Calculated properties

formula  space group  system  method  remark  result
Bi2Se3O10  C2/c  P(O) (site 4 of 5), 1 out of 20  DFT-PBEsol  -  substitution energy 4.2 eV
HfZrBi  Pnma  (010) face, 7.8 Å thick film  HISS+SOC  doubtful: it includes the strain energy of another functional's geometry  surface energy 1.6 J/m2